Calculated properties

Crystal & Symmetry & System & Theory & Result \\
\hline
hexagonal TaWTe$_{4}$ & P$\bar{6}$m2 & Br$_\text{Te}$ center (next to 3 W), under -3% of biaxial strain in the (0001) plane, 25% Br & rev-vdW-DF2 & lattice constant a 3.496 Å; lattice constant c 13.93 Å; mean distance from the doped site to its 3 nearest neighbours 2.719 Å; change in volume per atom -1.952 % \\
PtS2 & P-3m1 & sheet, 2 layers & PBE+D3(BJ) & mean electron mass 0.37 m_e \\